Task: estimate the HSE06 result for tetragonal ZnBa2N2 (space group I4/mmm, tetragonal).
Answer: assured complexity factor of the holes in HSE06 1.1, assured density-of-states mass of the holes in HSE06 0.86 mₑ, least vertical distance from the electrons' band to the next, near its edge, in HSE06, up to 5 eV 1.34 eV, mean mass of the heavier carrier in HSE06 0.83 mₑ and contrast between the electrons' and the holes' directions in HSE06 11.1

Q: What does HSE06 give for trigonal Cd2CaP2 (space group P-3m1, trigonal)?
A: The assured complexity factor of the holes in HSE06 is 1.3, the assured density-of-states mass of the holes in HSE06 is 0.69 mₑ, the least vertical distance from the electrons' band to the next, near its edge, in HSE06, up to 5 eV is 0.19 eV and the mean mass of the heavier carrier in HSE06 is 0.57 mₑ.

Q: What does a calculation of masses (PBEsol's bands fitted to HSE06's, with spin-orbit coupling) give for trigonal Tl2O (space group P-3m1, trigonal) (carriers: holes)?
A: The assured complexity factor of the holes in HSE06 is 21.8 and the least vertical distance from the holes' band to the next, near its edge, in HSE06 is 2.59 eV.